An interstitial carbon atom paired with a substitutional phosphorus atom on the copper site in cubic copper (#225) (4.04 Å pair in a 108-site cell, 1 host atom common to both first shells, C–Cu coordination number 6) was studied in r²SCAN, where its change in the relaxation volume on pairing equals 0.0 Å³, its largest displacement of a host atom equals 0.14 Å, its Bader charge of C equals -0.94 e, its shortest C-Cu distance equals 1.90 Å, its Bader charge of P equals -0.57 e and its shortest P-Cu distance equals 2.45 Å. The reaction H2 → H* + H* on bare (10-10) face of ruthenium (A = 0.92 nm², P = 10 Pa) was studied in transition-state theory on r²SCAN+rVV10 (remark: this method missed its lab check on barriers; assumes that the H is carried off; no saddle was found; r2SCAN+rVV10's magnetism here may be an artefact; the adsorbed molecule has a nearly broken bond), where its log10 of the net rate per site in s⁻¹, ignoring competing reactions (150 °C) equals 5.3, its log10 of the net rate per site in s⁻¹, ignoring competing reactions (250 °C) equals 5.2, its log10 of the net rate per site in s⁻¹, ignoring competing reactions (350 °C) equals 5.2 and its log10 of the net rate per site in s⁻¹, ignoring competing reactions (450 °C) equals 5.1. an isolated pair of neutral Si and Rb atoms (lowest electronic state found, head-on collision, by centre-of-mass energy) was studied in scalar-relativistic MP2 (remark: not checked against measurements), where its distance of closest approach (at 1 eV) equals 2.248 Å, its distance of closest approach (at 3 eV) equals 2.004 Å, its distance of closest approach (at 10 eV) equals 1.650 Å, its distance of closest approach (at 30 eV) equals 1.349 Å, its distance of closest approach (at 100 eV) equals 1.032 Å and its distance of closest approach (at 300 eV) equals 0.744 Å. Within LC-ωPBE-D3(BJ)/SMD//B3LYP-D4, hydrolysis of the Si–O bond in the SiO2 cluster model Si(OH)3-OSi(OH)F2 by H2O in aqueous solution (+3 explicit H2O, pure H2O, associative) (remark: this method missed its lab check; the change with temperature is unreliable) is found to have a log10 of the Eyring rate per bond in s⁻¹ (80 °C, in pure water) of 1.1 and a log10 of the Eyring rate per bond in s⁻¹ (160 °C, in pure water) of 1.3. an Li atom inserted into amorphous La2O3 (charge state +1, averaged over cells) was studied in r²SCAN+rVV10 on r²SCAN geometries (remark: not checked against measurements; a learned potential made the glass), where its barrier to migrate 10 Å from its lowest site equals 1.76 eV. the gas-phase reaction AlMe2(NMe2) → AlMe2 + NMe2 was studied in a collision-limit estimate on ωB97M(2)//PBE0-D3(BJ) (remark: not checked against measurements), where its log10 of an upper bound on the high-pressure rate constant in s⁻¹ (200 °C) equals -25.1, its log10 of an upper bound on the high-pressure rate constant in s⁻¹ (300 °C) equals -17.3 and its log10 of an upper bound on the high-pressure rate constant in s⁻¹ (400 °C) equals -11.9. Within rev-vdW-DF2, Al(C2H5)2(MeCp) adsorbed on Al/Sc-terminated Al3Sc(111) (remark: this method missed its lab check on binding energies) is found to have a harmonic free energy of adsorption at 10 Pa (200 °C) of -0.23 eV, a harmonic free energy of adsorption at 10 Pa (300 °C) of 0.07 eV and a harmonic free energy of adsorption at 10 Pa (400 °C) of 0.37 eV. Within r²SCAN on HSE06 geometries, the O–F complex (O_N–F_i) in wurtzite gallium(III) nitride (charge +1, spin 1/2, about C1 symmetry, nucleus: O with 4 Ga at 1.94 to 2.14 Å, part of the defect, 3.91 Å from the atom with the most spin) (remark: this charge is never the stable one) is found to have a quadrupole coupling eQVzz/h of ¹⁷O of -2.30 MHz and a net spin on the atom (in its Voronoi cell) of 0.001 electrons. Within B2GP-PLYP-D3(BJ)//ωB97X-D3(BJ), the gas-phase dissociative electron attachment e⁻ + SiCl2(py) → SiCl(py)⁻ + Cl (py: pyridine) (remark: not checked against measurements) is found to have a thermochemical threshold energy at 0 K of 3.32 eV. cubic ruthenium aluminide (#221) (under (112)[11-1] shear, all other stress components relaxed) was studied in r²SCAN (remark: run without spin, though a magnetic state lies lower at the highest stress; past the first instability in r2SCAN), where its volume change (at 21% shear strain) equals 2.3 %, its volume change (at 24.5% shear strain) equals 3.2 %, its volume change (at 26.5% shear strain) equals 3.7 %, its volume change (at 28% shear strain) equals 4.1 % and its volume change (at 31.5% shear strain) equals 5.1 %. Within HSE06 on r²SCAN+rVV10 geometries, monoclinic (P21/c) ZrO2 with Y on 12.5% of the cation sites, Ce on 6.25% of the cation sites and compensating vacancies on 3.12% of the O sites (stress-free, one quasi-random Zr26Y4Ce2O62 cell) (remark: not checked against measurements) is found to have a calculated band gap (counting any defect levels) of 3.78 eV. Within r²SCAN, cubic InIrLi2 (#216) (remark: not checked against measurements) is found to have a squared Drude plasma energy of 37.7 eV². Within TASK on r²SCAN geometries, GaN:Cd (P6_3mc, N_Cd = 9.2×10²⁰ cm⁻³, substitutional on 2.08% of the Ga sublattice) (periodically repeated neutral dopants, lattice constants fixed at the undoped r2SCAN values, no SOC) (remark: the same calculation in HSE06 missed its lab check) is found to have an optical effective mass along c (undoped host with as many holes in rigid bands) of 1.43 m_e and an optical effective mass perpendicular to c (undoped host with as many holes in rigid bands) of 1.40 m_e. Within DD-PBE0 on HSE06 geometries, the vacancy–H complex (V_Si–H_i) in 4H-silicon carbide (#186) (4H polytype, charge 0, spin 3/2, on the hexagonal site of Si, about C3v symmetry, nucleus: Si with 4 C at 1.84 to 1.89 Å, 1.84 Å from the atom with the most spin, mean of 6 alike) (remark: a state with opposed spins is lower; not HSE06's ground state; the isotropic part lacks core polarization) is found to have an isotropic ²⁹Si hyperfine coupling a of 9.92 MHz and an axial ²⁹Si hyperfine coupling b (A∥ = a + 2b) of 0.15 MHz. Within CCSD(T)//ωB97X-D3(BJ), the electron-induced heterolysis CoCl(NH2) → CoCl⁺ + NH2⁻ in the gas phase (remark: not checked against measurements) is found to have a thermochemical threshold energy at 0 K of 11.44 eV. Within transition-state theory on PBE0-D3(BJ), the gas-phase reaction GeMe3(iPr) → GeHMe3 + propene (remark: not checked against measurements) is found to have a log10 of the high-pressure rate constant in s⁻¹ (200 °C) of -29.2, a log10 of the high-pressure rate constant in s⁻¹ (300 °C) of -21.8 and a log10 of the high-pressure rate constant in s⁻¹ (400 °C) of -16.5.